Calculated properties

We ran SevenNet-0 (machine-learned potential) on B<sub>5</sub>N<sub>4</sub>As [Imm2] and found that its energy of formation is -0.5 eV per atom. We ran SG4 on Mo2CoNi2Si4 [P-3m1] and found that its calculated band gap is 0.0 eV. When In4SiGeS10 [P1] is calculated with PBEsol, the energy of formation is -0.5 eV per atom. When a (11-20)-oriented surface of Nb<sub>4</sub>AlC<sub>2</sub>P [P-6m2] (thickness t = 4.8 Å) is calculated with SevenNet-0 (machine-learned potential), the surface energy is 2.2 J/m². When Mg2Cd3Se3Te2 [R3m] is calculated with PET-MAD-S 1.6 (machine-learned potential), the shear modulus (Hill average) is 15.69 GPa, the Young's modulus (Hill average) is 41.91 GPa, the elastic constant C11 is 67.10 GPa, the elastic constant C12 is 31.57 GPa, the elastic constant C13 is 27.93 GPa and the elastic constant C33 is 73.34 GPa. When Mo<sub>2</sub>CuAl<sub>3</sub> [P6<sub>3</sub>/mmc] is calculated with PET-OMat-S (machine-learned potential), the energy of formation is -0.2 eV per atom. We ran r2SCAN on La<sub>2</sub>Fe<sub>2</sub>CSi<sub>2</sub> [C2/m] and found that its energy of formation is -0.5 eV per atom. When Cu<sub>5</sub>PdIn<sub>2</sub>SnSb [Pm] is calculated with MACE-MPA-0 (machine-learned potential), the elastic Debye temperature is 168.2 K. We ran GFN1-xTB (tight binding) on ordered Sn<sub>0.875</sub>Si<sub>0.125</sub> [P-4m2] and found that its volume is 32 Å³ per atom. When the point defect Zn<sub>Ga</sub> (10-fold site) in ScIr<sub>2</sub>Ga<sub>4</sub> [R-3m] (on 1 of 16 sublattice sites) is calculated with PBEsol, the substitution energy is 0.5 eV. When a neutral Sr interstitial in SrRh2O6 [P-31m] (27-atom cell) is calculated with AM05, the density of states within about 0.4 eV of the Fermi level is 0.721 states/eV per atom, the spin polarisation near the Fermi level is -8.24 %, the net spin moment of the cell is 6.134 μB and the largest spin moment on one atom is 0.583 μB. When a (010)-oriented surface of Li<sub>3</sub>SbNi<sub>2</sub>O<sub>6</sub> [C2/m] (thickness t = 8.9 Å) is calculated with HSE06, the mean distance to the nearest neighbour is 1.983 Å, the distance between the film's outermost nuclei is 7.204 Å and the shortest distance between two atoms is 1.935 Å. When the neutral point defect S<sub>Br</sub> in a sheet of ZrSHBr (periodic cell with 48 atoms) is calculated with r²SCAN+rVV10 (remark: doubtful), the work function is 7.0 eV. When the point defect Ga<sub>Sn</sub> in CaLa<sub>2</sub>CSn [P2/m] (on 1 of 6 sublattice sites) is calculated with LDA, the density of states within about 0.4 eV of the Fermi level is 0.500 states/eV per atom. We ran r2SCAN on a (110)-oriented surface of Au<sub>8</sub>Ag [I4/mmm] (thickness t = 6.1 Å) and found that its mean distance to the nearest neighbour is 2.870 Å, its distance between the film's outermost nuclei is 4.040 Å and its shortest distance between two atoms is 2.867 Å. We ran HISS on Mg<sub>4</sub>Al<sub>7</sub>Ge [C2] (dopants far apart) and found that its density of states within about 0.4 eV of the Fermi level is 0.357 states/eV per atom.